| Crystal | Case | Method | Shortest F_ads–Pt_surf bond distance [Å] |
|---|---|---|---|
| atomic F adsorbed on Pt(111), with a quarter layer of O in fcc hollows (2×2) | coverage of 0.94 × 10¹⁴ cm⁻² | rev-vdW-DF2 | 1.98 |